Simulation summary

Q: What does revTPSS give for orthorhombic InAlBi2 (Pmm2, orthorhombic) (on the lattice of InAlSb2)?
A: The density of states within about 0.2 eV of the Fermi level is 0.421 states/eV per atom and the mean Fermi velocity is 9.688 10⁵ m/s.

Task: estimate the DFT-LDA result for La2ScHf (Pmm2) (remark: doubtful).
Answer: density of states within about 0.2 eV of the Fermi level 1.580 states/eV per atom

Q: What does AM05 give for KAlTe2 (Amm2)?
A: The density of states within about 0.2 eV of the Fermi level is 0.428 states/eV per atom and the mean Fermi velocity is 5.961 10⁵ m/s.

Q: What does DFT (PBEsol) give for tetragonal Ti2ZrCN2 (I4/mmm, tetragonal) (-3% biaxial strain in the (110) plane)?
A: The density of states within about 0.2 eV of the Fermi level is 0.354 states/eV per atom, the energy relative to the unstrained cell is 43.05 meV/atom and the mean in-plane stress, positive in tension is -23.35 GPa.

Task: estimate the SCAN result for rhombohedral SnSi9 (R3m, rhombohedral) (on the lattice of GeSi9).
Answer: density of states within about 0.2 eV of the Fermi level 0.065 states/eV per atom

Q: What does r2SCAN meta-GGA give for delta-AuSn (P6_3/mmc, hexagonal)?
A: The density of states within about 0.2 eV of the Fermi level is 0.313 states/eV per atom and the mean Fermi velocity is 12.04 10⁵ m/s.

Q: What does DFT (PBEsol) give for tetragonal Th3Ge2 (P4/mbm, tetragonal) (-2.25% biaxial strain in the (001) plane)?
A: The density of states within about 0.2 eV of the Fermi level is 0.866 states/eV per atom, the energy relative to the unstrained cell is 11.99 meV/atom and the mean in-plane stress, positive in tension is -3.235 GPa.

Q: What does r2SCAN meta-GGA give for orthorhombic SnGeSe4 (Cmmm, orthorhombic)?
A: The density of states within about 0.2 eV of the Fermi level is 0.346 states/eV per atom.

Q: What does PW91 give for orthorhombic Ag3Cu3Sn2 (Pmm2, orthorhombic) (at 2.5 GPa)?
A: The density of states within about 0.2 eV of the Fermi level is 0.267 states/eV per atom.

Task: estimate the r2SCAN meta-GGA result for monoclinic Pb4GeSn3 (P2, monoclinic) (-2% uniaxial strain along [001]).
Answer: density of states within about 0.2 eV of the Fermi level 0.151 states/eV per atom, energy relative to the unstrained cell 1.554 meV/atom and uniaxial stress, positive in tension -0.613 GPa

Task: estimate the DFT (PBEsol) result for TaNbP2 (P-6m2) (+2.25% biaxial strain in the (0001) plane) (remark: doubtful).
Answer: density of states within about 0.2 eV of the Fermi level 0.214 states/eV per atom

Q: What does DFT-LDA give for B2 TiRu (Pm-3m) (+3% uniaxial strain along [001], other dimensions held)?
A: The density of states within about 0.2 eV of the Fermi level is 0.274 states/eV per atom, the mean Fermi velocity is 6.486 10⁵ m/s, the energy relative to the unstrained cell is 16.18 meV/atom and the uniaxial stress, positive in tension is 12.19 GPa.

Q: What does AM05 give for GaAlSb2 (Cm) (+2% biaxial strain in the (001) plane)?
A: The density of states within about 0.2 eV of the Fermi level is 0.394 states/eV per atom, the energy relative to the unstrained cell is 1.826 meV/atom and the mean in-plane stress, positive in tension is 2.062 GPa.

Q: What does GFN1-xTB (tight binding) give for 1T-NbSe2 (-1% biaxial strain in the (0001) plane)?
A: The density of states within about 0.2 eV of the Fermi level is 1.177 states/eV per atom and the mean Fermi velocity is 2.196 10⁵ m/s.

Q: What does r2SCAN+rVV10 give for monoclinic Bi4SeTe5 (Cm, monoclinic) (at 4 GPa)?
A: The density of states within about 0.2 eV of the Fermi level is 0.038 states/eV per atom.

Task: estimate the PBE+D3(BJ) result for trigonal Sn2S2SeTe (P3m1, trigonal) (-1% biaxial strain in the (0001) plane).
Answer: density of states within about 0.2 eV of the Fermi level 0.245 states/eV per atom, energy relative to the unstrained cell 1.798 meV/atom and mean in-plane stress, positive in tension -1.172 GPa

Task: estimate the DFT (PBEsol) result for PdCd3 (Pm-3m) (on the lattice of ZrCd3).
Answer: density of states within about 0.2 eV of the Fermi level 0.331 states/eV per atom, mean Fermi velocity 11.60 10⁵ m/s, shear modulus (Hill average) 15.94 GPa, Young's modulus (Hill average) 43.01 GPa, elastic constant C11 59.25 GPa and elastic constant C12 41.61 GPa

Q: What does DFT (PBEsol) give for TaTiN2 (P4/mmm)?
A: The density of states within about 0.2 eV of the Fermi level is 0.407 states/eV per atom and the mean Fermi velocity is 9.005 10⁵ m/s.

Q: What does r2SCAN+rVV10 give for monoclinic Pb2GeSi5 (Cm, monoclinic) (-2% uniaxial strain along [010])?
A: The density of states within about 0.2 eV of the Fermi level is 0.072 states/eV per atom.

Task: estimate the DFT (PBE) result for orthorhombic In2Sb2PAs3 (Pmm2, orthorhombic).
Answer: density of states within about 0.2 eV of the Fermi level 0.271 states/eV per atom

Q: What does r2SCAN meta-GGA give for hexagonal Mn6SnBi (P-6m2, hexagonal)?
A: The density of states within about 0.2 eV of the Fermi level is 0.913 states/eV per atom, the spin polarisation near the Fermi level is -14.20 % and the largest spin moment on one atom is 3.209 μB.

Q: What does DFT (PBEsol) give for hexagonal RuTaCN (P6_3mc, hexagonal)?
A: The density of states within about 0.2 eV of the Fermi level is 0.636 states/eV per atom.

Task: estimate the SCAN result for V6SiAs (Pm-3) (-1% uniaxial strain along [001]).
Answer: density of states within about 0.2 eV of the Fermi level 0.970 states/eV per atom

Task: estimate the DFT (PBEsol) result for monoclinic Ta2W3N5 (Cm, monoclinic).
Answer: density of states within about 0.2 eV of the Fermi level 0.415 states/eV per atom

Task: estimate the DFT (PBEsol) result for CuPt-ordered In2SbAs (R3m, rhombohedral) (+2.4% biaxial strain in the (0001) plane, other dimensions held) (remark: doubtful).
Answer: density of states within about 0.2 eV of the Fermi level 0.047 states/eV per atom and energy relative to the unstrained cell 12.08 meV/atom

Task: estimate the SCAN result for cubic WN (F-43m, cubic).
Answer: density of states within about 0.2 eV of the Fermi level 0.908 states/eV per atom and mean Fermi velocity 4.906 10⁵ m/s

Q: What does PBE+D3(BJ) give for Sn2SSe2Te (P3m1)?
A: The density of states within about 0.2 eV of the Fermi level is 0.469 states/eV per atom.

Q: What does r2SCAN meta-GGA give for tetragonal ScBSe3 (I-4m2, tetragonal) (+3% biaxial strain in the (001) plane) (remark: doubtful)?
A: The density of states within about 0.2 eV of the Fermi level is 0.147 states/eV per atom.

Task: estimate the DFT (PBEsol) result for monoclinic GeSiCSn (Cm, monoclinic) (+1.5% biaxial strain in the (001) plane, other dimensions held).
Answer: density of states within about 0.2 eV of the Fermi level 0.302 states/eV per atom

Task: estimate the DFT (PBEsol) result for tetragonal InNaO (P4/mmm, tetragonal) (+1.2% biaxial strain in the (001) plane).
Answer: density of states within about 0.2 eV of the Fermi level 0.226 states/eV per atom, mean Fermi velocity 5.418 10⁵ m/s, energy relative to the unstrained cell 1.210 meV/atom and mean in-plane stress, positive in tension 1.069 GPa

Q: What does rev-vdW-DF2 give for hexagonal TaHfS2Se2 (P-6m2, hexagonal)?
A: The density of states within about 0.2 eV of the Fermi level is 0.550 states/eV per atom.

Task: estimate the rSCAN result for B2 NiMn (Pm-3m, cubic) (at 15 GPa).
Answer: density of states within about 0.2 eV of the Fermi level 0.595 states/eV per atom, mean Fermi velocity 4.229 10⁵ m/s, spin polarisation near the Fermi level -48.71 % and largest spin moment on one atom 3.665 μB